{"compound": "YGe3", "space_group": "Cmcm", "system": "r2SCAN structure, axes c < a < b", "method": "r2SCAN meta-GGA", "product of bulk resistivity and electron mean free path for current along a, with constant mean free path [×10⁻¹⁶ Ω m²]": 12.7, "ρ₀λ product along b (constant mean free path approximation) [×10⁻¹⁶ Ω m²]": 41.7, "c-axis ρ₀λ figure of merit in the constant-mean-free-path approximation [×10⁻¹⁶ Ω m²]": 12.1, "resistivity times electron mean free path (same λ for all states, from the directional mean of the conductivity) [×10⁻¹⁶ Ω m²]": 16.2}
{"compound": "an adlayer of NH2 on Cu(111)", "system": "0.9 nm² cell", "method": "RPBE//rev-vdW-DF2", "remark": "a forced packing, past saturation", "mean energy of formation per adsorbate from NH₃(g) and H₂(g) at 14.4 per nm² [eV]": 1.46}
{"compound": "SiH₂Cl₂ on Si-terminated HfSi(210) (b < c < a setting)", "method": "rev-vdW-DF2", "ΔZPE of adsorption [eV]": -0.02, "Bader net charge Q_ads [e]": -1.01, "work function change upon adsorption at one adsorbate per 1.07 nm² [eV]": 0.25, "upper end of the adsorbate's harmonic vibrational spectrum [1/cm]": 2160}
{"compound": "Cu₂O(100) with bridging OH at an areal density of 5.6/nm², standing in for copper's native oxide", "system": "reaction Ru(acac)2(CO)2 → Ru(acac)2(CO)* + CO (Ru(acac)2(CO)2 = bis(acetylacetonato)dicarbonylruthenium), 1.43 nm² slab cell, gas phase at 10 Pa", "method": "transition-state theory on rev-vdW-DF2//r2SCAN+rVV10", "remark": "this method missed its lab check on sticking probabilities; with estimated vibrations", "log10 of the rate constant from the adsorbed state in s⁻¹ at 250 °C": -4.0}